{"compound": "amorphous HfO2 between TiN(001) electrodes", "system": "N atom (bonded to 6 Ti at 2.06 to 2.13 Å; 3.5 Å from the defect's centre; 2.1 Å into the electrode from the electrode's outer plane) at interstitial H (3.2 Å into the electrode from the electrode's outer plane) in a stack", "method": "LAK ΔSCF on r2SCAN geometries", "remark": "atoms' shifts narrowly missed their lab check; one small model of the interface; the stack has a lower, rebuilt form", "change in the same atom's N 1s binding energy on introducing the defect [eV]": -0.07}